Zn8S7Se [P3m1], +3% uniaxial strain along [0001] by PBE0@PBE => computed smallest direct gap 3.387 eV